Simulation summary

When LiTlCu2S2 in P4/nmm is calculated with HSE06, the computed energy band gap is 1.3 eV.